First-principles data

* Hf4Zn2C3 in R-3m: DFT-PBEsol volume per atom 14.2 A^3/atom
* NaBa3SbO6 in R-3c: DFT-r2SCAN mass per unit volume 5.94 g/cm³, formation energy with respect to competing phases -104 meV per atom, cohesive energy 4.96 eV/atom
* La2SmAl6 in P6/mmm: DFT-r2SCAN (remark: 4f levels left out) calculated band-gap energy 0.00 eV
* BaRuO5 in R32: DFT-HSE06 calculated band-gap energy 2.17 eV
* BaPtTl in P4/nmm, (111) surface: DFT-r2SCAN workfunction 2.89 eV
* Pb2PdBr6 in P2_1/c: r2SCAN+rVV10 volume per atom 29.1 A^3/atom
* Heusler ScAu2In: r2SCAN+rVV10 formation energy from the elements -0.69 eV/atom
* Mg2CuIn in Fm-3m: DFT-r2SCAN net magnetic moment μ 0.00 μB/atom
* Al-doped 4H-SiC (10^18.4 cm⁻³) grown at 1600 °C with an anion share of 1: HSE06 with charged-cell correction acceptor ionization energy 0.213 eV
* LiLa2RuAs in R3m: DFT-r2SCAN calculated band-gap energy 0.00 eV
* H2N–Si(O)–O–Si–NH2 dimers at −1% strain: Quantum ESPRESSO (PBE, equivalent core) N 1s chemical shift 0.51 eV, Si 2p CLS (left atom) 2.18 eV
* CeCo4B4-type DyRh4B4: DFT-r2SCAN mass per unit volume 9.84 g/cm³, formation energy with respect to competing phases 16 meV per atom, density of states at the Fermi level 0.47 per eV per atom
* CaMg2N2 in P-3m1: DFT-r2SCAN volume per atom 13.1 A^3/atom
* SrCu in R-3m: r2SCAN+rVV10 volume per atom 30.6 A^3/atom
* HfO2: monoclinic HfO2 with 1 F and 2 H added, and 1 O removed, in charge state +1, structure f4418a: our DFT code (PBEsol) ΔE vs. initial structure -0.22 eV
* α-ScO(OH) in Pnma: DFT-r2SCAN net magnetic moment μ 0.00 μB/atom
* LiTm2AsS2 in P-3m1: DFT-HSE06 (remark: 4f levels left out) calculated minimum direct energy gap 2.21 eV
* L12 LaSn3 (110) surface: DFT-PBE workfunction 3.78 eV
* ThUTe2 (110) surface in P4/mmm: RPBE adsorption energy of atomic hydrogen at the GGA-RPBE level -0.05 eV
* SrAl2S4 in I-4: DFT-r2SCAN mass per unit volume 2.63 g/cm³, formation energy with respect to competing phases 61 meV per atom, cohesive energy 4.61 eV/atom
* Au on Pd(100) at −2% strain, at 260 K and 0.003 ML/s: VASP (PBE) terrace migration energy Em 0.552 eV, downward interlayer diffusion barrier 0.488 eV, log10 of the island density in cm⁻² 12.73, seed-layer fraction not covered at 1 monolayers 6.76 %, share of atoms swapped into the seed layer 0.0 %
* C15 CaNi2: DFT-r2SCAN volume per atom 15.0 A^3/atom
* anti-rutile Ti2N (110) surface: DFT-r2SCAN r2SCAN E_ads(H2, molecular) -0.59 eV
* KNaS in Pnma: r2SCAN+U ΔSCF, scaled to measurement est. lowest Eu(II) 4f-to-5d transition energy in absorption 2.64 eV
* CaRh2B2 in Fddd: r2SCAN+rVV10 formation energy from the elements -0.68 eV/atom
* ZnO, doped with 10^17 cm⁻³ Li, grown at 1100 °C with anion share 0.9 and 10^−2 bar of hydrogen: HSE (33% exact exchange) with charged-cell correction (remark: hydrogen from H2 or its compound with the anion, whichever gives it the lower chemical potential) acceptor ionization energy 0.499 eV
* Cu2Si2S5 in C2: r2SCAN+rVV10 formation energy from the elements -0.59 eV/atom
* Ba2IrPtGa2 in P2_1/m: r2SCAN+rVV10 mass per unit volume 8.90 g/cm³, formation energy with respect to competing phases 73 meV per atom, cohesive energy 4.68 eV/atom, density of states at the Fermi level 0.51 per eV per atom
* Ti3OsGa5 in P-62m: DFT-r2SCAN net magnetic moment μ 0.00 μB/atom
* YAgSe2 in P2_12_12_1: DFT-HSE06 calculated minimum direct energy gap 2.05 eV
* La3Cu4Zn4 in Immm: DFT-r2SCAN mass per unit volume 7.21 g/cm³, cohesive energy 3.27 eV/atom, density of states at the Fermi level 0.644 per eV per atom
* zinc-doped AlSb with a dopant concentration of 10^20.62 cm⁻³, annealed at 400 °C after growth at 700 °C, an anion share of 0.66 and a hydrogen partial pressure of 10^−1 bar: VASP (PBEsol with hybrid band edges) log10 of the hole concentration in cm⁻³ 19.82, log10 of the number of compensating elementary charges per cm³ 20.08, dopant supersaturation 0.181 eV